Calculations on Ba₄GeN₈Si₃ (space group P4̄, #81) with PBEsol+D3(BJ) (remark: doubtful: it includes the strain energy of another functional's geometry) yield a mixing energy relative to BaSiN₂ and BaGeN₂ in the I4̄2d structure of 11.47 meV atom⁻¹.